{"formula": "beta-gallium oxide", "sg": "C2/m", "case": "O_{i} center, energetically preferred configuration in each charge state", "xc": "DFT (r2SCAN)", "remark": "not checked against measurements", "relaxation volume (charge -2, Fermi level at the valence band top) [Å³]": 9.9, "relaxation volume (charge -2, Fermi level at the conduction band bottom) [Å³]": -4.5, "slope of the formation energy with tensile biaxial strain in the (001) plane (charge -2, Fermi level at the valence band top) [meV/%]": -92, "slope of the formation energy with tensile strain under uniaxial stress along [100] (charge -2, Fermi level at the valence band top) [meV/%]": 97}
{"formula": "HZO (HfZrO4)", "sg": "Pc", "case": "Br_{i} center, chemically ordered alloy, most stable configuration on the diffusion path", "xc": "DFT (PBEsol)", "remark": "a rival form or path lies close; not checked against measurements", "relaxation volume (charge +1, Fermi level at the valence band top) [Å³]": 17.4, "relaxation volume (charge +1, Fermi level at the conduction band bottom) [Å³]": 19.7}
{"formula": "FeSi-type cobalt monosilicide", "case": "Sn_{Si} center", "xc": "DFT (r2SCAN)", "remark": "not checked against measurements", "relaxation volume [Å³]": 9.9, "slope of the formation energy with tensile biaxial strain in the (001) plane [meV/%]": -187, "slope of the formation energy with tensile strain under uniaxial stress along [100] [meV/%]": -68}
{"formula": "monoclinic ZrO2", "sg": "P21/c", "case": "C on O's site next to a vacancy of O, in its lowest form at each charge", "xc": "DFT (r2SCAN)", "remark": "not checked against measurements", "relaxation volume (charge -2, Fermi level at the valence band top) [Å³]": 8.5, "relaxation volume (charge -2, Fermi level at the conduction band bottom) [Å³]": 8.3, "slope of the formation energy with tensile biaxial strain in the (001) plane (charge -2, Fermi level at the valence band top) [meV/%]": -139, "slope of the formation energy with tensile strain under uniaxial stress along [100] (charge -2, Fermi level at the valence band top) [meV/%]": -134}
{"formula": "zincblende silicon carbide", "case": "Se_{C} center, energetically preferred configuration in each charge state", "xc": "hybrid DFT (HSE06)", "remark": "not checked against measurements", "relaxation volume (charge +2, Fermi level at the valence band top) [Å³]": 13.2, "relaxation volume (charge +2, Fermi level at the conduction band bottom) [Å³]": 12.4, "slope of the formation energy with tensile biaxial strain in the (001) plane (charge +2, Fermi level at the valence band top) [meV/%]": -254, "slope of the formation energy with tensile strain under uniaxial stress along [110] (charge +2, Fermi level at the valence band top) [meV/%]": -134}
{"formula": "fcc copper", "case": "O_{i} center, in the lowest-lying minimum on its diffusion path", "xc": "DFT (r2SCAN)", "remark": "the same calculation in PBEsol missed its lab check", "relaxation volume [Å³]": 11.4}
{"formula": "c-boron arsenide", "case": "P_{i} center, in the lowest-lying minimum on its diffusion path", "xc": "hybrid DFT (HSE06)", "remark": "not checked against measurements", "relaxation volume (charge -1, Fermi level at the valence band top) [Å³]": 21.7, "relaxation volume (charge -1, Fermi level at the conduction band bottom) [Å³]": 22.8}
{"formula": "intermetallic Cu3Al", "sg": "Pmmn", "case": "Al_{i} center, with b the longer of the a and b axes", "xc": "DFT (r2SCAN)", "remark": "a host atom left its site as it relaxed; may depend on the cell's size; another form has nearly the same energy", "relaxation volume (192-site supercell) [Å³]": 26.2, "distance from the defect atom to the nearest Cu atom [Å]": 2.53, "Bader charge of the Al defect atom [e]": 1.44}
{"formula": "alpha-alumina", "sg": "R-3c", "case": "Ga_{Al}-V_{Al} complex, in the lowest-lying minimum on its diffusion path", "xc": "DFT (PBEsol)", "remark": "a rival form or path lies close; not checked against measurements", "relaxation volume (charge -3, Fermi level at the valence band top) [Å³]": 9.4, "relaxation volume (charge -3, Fermi level at the conduction band bottom) [Å³]": -15.1}
{"formula": "titanium monosilicide (TiSi)", "sg": "Pnma", "case": "Al_{Si} center", "xc": "DFT (r2SCAN)", "relaxation volume (192-site supercell) [Å³]": 4.0, "distance from the defect atom to the nearest Si atom [Å]": 2.42, "Bader charge of the Al defect atom [e]": 0.29}
{"formula": "intermetallic Zr3Al", "sg": "Pm-3m", "case": "O_{i} center", "xc": "DFT (r2SCAN)", "relaxation volume (216-site supercell) [Å³]": 6.2, "distance from the defect atom to the nearest Zr atom [Å]": 2.25, "Bader charge of the O defect atom [e]": -1.55}
{"formula": "tungsten disilicide (WSi2)", "sg": "I4/mmm", "case": "N substituting for Si in an off-center position", "xc": "DFT (r2SCAN)", "relaxation volume (225-site supercell) [Å³]": -1.1, "distance from the defect atom to the nearest Si atom [Å]": 1.75, "displacement of the N defect atom from the center of its site [Å]": 1.02, "Bader charge of the N defect atom [e]": -1.85}
{"formula": "3C-gallium phosphide", "case": "N_{P}-V_{P} complex, energetically preferred configuration in each charge state", "xc": "DD-r2SCAN", "remark": "not checked against measurements", "relaxation volume (charge +1, Fermi level at the valence band top) [Å³]": -27.3, "relaxation volume (charge +1, Fermi level at the conduction band bottom) [Å³]": -30.1, "slope of the formation energy with tensile biaxial strain in the (001) plane (charge +1, Fermi level at the valence band top, minimum over orientations) [meV/%]": 113, "slope of the formation energy with tensile biaxial strain in the (001) plane (charge +1, Fermi level at the valence band top, maximum over orientations) [meV/%]": 236, "slope of the formation energy with tensile strain under uniaxial stress along [110] (charge +1, Fermi level at the valence band top, minimum over orientations) [meV/%]": 26, "slope of the formation energy with tensile strain under uniaxial stress along [110] (charge +1, Fermi level at the valence band top, maximum over orientations) [meV/%]": 168}
{"formula": "niobium disilicide (NbSi2)", "sg": "P6_222", "case": "N_{Si} center", "xc": "DFT (r2SCAN)", "relaxation volume (243-site supercell) [Å³]": -5.1, "distance from the defect atom to the nearest Si atom [Å]": 1.98, "displacement of the N defect atom from the center of its site [Å]": 0.63, "Bader charge of the N defect atom [e]": -1.67}
{"formula": "nickel monoaluminide (NiAl)", "sg": "Pm-3m", "case": "Mo_{Ni} center", "xc": "DFT (r2SCAN)", "relaxation volume (216-site supercell) [Å³]": 8.4, "distance from the defect atom to the nearest Al atom [Å]": 2.54, "Bader charge of the Mo defect atom [e]": -2.78}
{"formula": "zincblende indium phosphide", "case": "P_{In}-V_{In} complex, energetically preferred configuration in each charge state", "xc": "hybrid DFT (HSE06)", "relaxation volume (charge -1, Fermi level at the valence band top) [Å³]": -37.4, "relaxation volume (charge -1, Fermi level at the conduction band bottom) [Å³]": -51.6, "slope of the formation energy with tensile biaxial strain in the (001) plane (charge -1, Fermi level at the valence band top, minimum over orientations) [meV/%]": 111, "slope of the formation energy with tensile biaxial strain in the (001) plane (charge -1, Fermi level at the valence band top, maximum over orientations) [meV/%]": 170, "slope of the formation energy with tensile strain under uniaxial stress along [110] (charge -1, Fermi level at the valence band top, minimum over orientations) [meV/%]": 34, "slope of the formation energy with tensile strain under uniaxial stress along [110] (charge -1, Fermi level at the valence band top, maximum over orientations) [meV/%]": 85}
{"formula": "wurtzite gallium nitride", "case": "Ca_{Ga} center, energetically preferred configuration in each charge state", "xc": "DD-r2SCAN", "remark": "not checked against measurements", "relaxation volume (charge 0) [Å³]": 11.3, "slope of the formation energy with tensile biaxial strain in the (001) plane (charge 0) [meV/%]": -253, "slope of the formation energy with tensile strain under uniaxial stress along [100] (charge 0, minimum over orientations) [meV/%]": -87, "slope of the formation energy with tensile strain under uniaxial stress along [100] (charge 0, maximum over orientations) [meV/%]": -84}
{"formula": "fluorite-type cobalt disilicide", "sg": "Fm-3m", "case": "Cr_{Co} center", "xc": "RPBE", "remark": "not checked against measurements", "relaxation volume [Å³]": 6.1, "local moment on the solute [μB]": 1.1, "change in the total moment from the defect [μB]": 1.3, "slope of the formation energy with tensile biaxial strain in the (001) plane (minimum over orientations) [meV/%]": -134, "slope of the formation energy with tensile biaxial strain in the (001) plane (maximum over orientations) [meV/%]": -6, "slope of the formation energy with tensile strain under uniaxial stress along [100] (minimum over orientations) [meV/%]": -41}
{"formula": "α-calcium fluoride", "case": "O_{F} center, energetically preferred configuration in each charge state", "xc": "DFT (r2SCAN)", "remark": "a doubtful state; not checked against measurements", "relaxation volume (charge +1, Fermi level at the valence band top) [Å³]": 7.2, "relaxation volume (charge +1, Fermi level at the conduction band bottom) [Å³]": 18.0, "slope of the formation energy with tensile biaxial strain in the (001) plane (charge +1, Fermi level at the valence band top, minimum over orientations) [meV/%]": -114, "slope of the formation energy with tensile biaxial strain in the (001) plane (charge +1, Fermi level at the valence band top, maximum over orientations) [meV/%]": -30, "slope of the formation energy with tensile strain under uniaxial stress along [110] (charge +1, Fermi level at the valence band top, minimum over orientations) [meV/%]": -51, "slope of the formation energy with tensile strain under uniaxial stress along [110] (charge +1, Fermi level at the valence band top, maximum over orientations) [meV/%]": -8}
{"formula": "titanium (Ti)", "sg": "P6_3/mmc", "case": "interstitial B diffusion, at the highest-energy saddle point for 3D diffusion, B coordinated by 6 Ti", "xc": "DFT (r2SCAN)", "remark": "rough, from a coarse k-mesh", "relaxation volume [Å³]": 10.4}
{"formula": "rhodium silicide (RhSi)", "sg": "Pnma", "case": "one H atom captured by the Rh monovacancy, hydrogen with 1 Rh and 1 Si in its coordination shell", "xc": "DFT (r2SCAN)", "remark": "rough, from a coarse k-mesh", "relaxation volume [Å³]": -0.5}
{"formula": "anatase (titanium dioxide)", "case": "Fe_{Ti} center, energetically preferred configuration in each charge state", "xc": "DFT (r2SCAN)", "remark": "not checked against measurements", "relaxation volume (charge -2, Fermi level at the valence band top) [Å³]": 2.2, "relaxation volume (charge -2, Fermi level at the conduction band bottom) [Å³]": 3.3}
{"formula": "platinum dialuminide (PtAl2)", "sg": "Fm-3m", "case": "one H atom captured by the Pt monovacancy, H coordinated by 2 Al", "xc": "DFT (r2SCAN)", "remark": "rough, from a coarse k-mesh", "relaxation volume [Å³]": -0.9}
{"formula": "C", "sg": "Fd-3m", "case": "interstitial Br, in the lowest form on its migration path", "xc": "DFT (PBEsol)", "remark": "depends on the cell's size; the same calculation in r2SCAN missed its lab check", "relaxation volume (charge -1, Fermi level at the valence band top) [Å³]": 25.1, "relaxation volume (charge -1, Fermi level at the conduction band bottom) [Å³]": 24.3}